DFT results

r2SCAN gives HfTaCN [P3m1] a formation energy from the elements of -1.21 eV per atom.
HISS predicts that the (010) surface of Pd5Se [C2/m] (6.5 Å film) has a D(E) averaged from about 0.2 eV below to about 0.2 eV above EF of 0.416 states/eV per atom.
r2SCAN predicts that Y2Ni2Se [R-3m] has a lattice parameter along the a axis of 3.936 Å, a lattice constant c of 22.66 Å, a mass density of 6.131 g/cm3, an avg. NN distance rNN of 2.664 Å and a shortest interatomic contact of 2.276 Å.
rVV10 gives a sheet of HfVS2Se2 [Pm] (1 layer) a net spin moment of 0.18 μB per atom.
PBEsol gives a neutral Ca interstitial in CaMgCu [Pbcm] (24-atom cell, from the pure elements) a formation energy of 2.37 eV.
HSE06 predicts that a neutral vacant Na site (VNa) in sodium cadmium gallium oxide (NaCd2GaO4) [I-42m] (40-atom host supercell, chemical potentials taken from the elemental phases) (remark: doubtful: it includes the strain energy of another functional's geometry) has a formation energy of 4.96 eV.
r2SCAN gives a neutral vacant F site (VF) in sodium hexafluorotitanate [P-31m] (27-atom supercell) a calculated widest DOS gap near the Fermi level EF of 5.250 eV and a calculated HOMO-LUMO energy gap ΔEHL of 0.000 eV.
MACE-MPA-0 (machine-learned potential) gives FeCu2Al4 [I4/mmm] a C44 of 82.12 GPa and a Poisson's ratio (Voigt–Reuss–Hill average) of 0.277.
PET-OMat-S (machine-learned potential) predicts that neutral antisite W on the Mo sublattice (WMo) (site 1 of 2) in Mo3WSe6Te2 [P-6m2] (36-atom host supercell, chemical potentials taken from the elemental phases) (remark: doubtful: it includes the strain energy of another functional's geometry) has a formation energy of 0.41 eV.
HSE06 gives neutral antisite Ni on the Ti sublattice (NiTi) in G-phase Al16Ni7Ti6 (29-atom host supercell, chemical potentials taken from the elemental phases) (remark: doubtful: it includes the strain energy of another functional's geometry) a formation energy of 1.13 eV.
r2SCAN+D3(BJ) gives Sb6S4Te5 [Cm] a formation energy from the elements of -0.18 eV per atom.
r2SCAN predicts that a neutral vacant Al site (VAl) in Nb-Ni-Al compound NbNi2Al [P63/mmc] (32-atom supercell) has a D(E) averaged from about 0.4 eV below to about 0.4 eV above EF of 0.590 states/eV per atom.
r2SCAN gives W replacing Ta (WTa) in gallium tantalate [I41md] (1-in-8 replacement) a lattice parameter along the a axis of 6.542 Å, a lattice constant c of 6.068 Å, a ⟨d⟩ from the doped site to its 6 NNs of 1.970 Å and a per-atom volume change ΔV/V0 of -0.261 %.
PBEsol gives neutral antisite As on the Si sublattice (AsSi) in Si3As4 [P-43m] (28-atom supercell, As-rich conditions) a formation energy of 0.64 eV.
PBEsol predicts that Ba2SrCl6 [P-62m] has a Hill shear modulus of 17.86 GPa, a VRH Young's modulus of 46.67 GPa, a C11 of 65.38 GPa and a C12 of 33.32 GPa.
SevenNet-0 (machine-learned potential) predicts that the (100) surface plane of Sr-Ca-Ag compound SrCaAg [I4mm] (7.6 Å slab) has a surface energy γ of 0.35 J/m².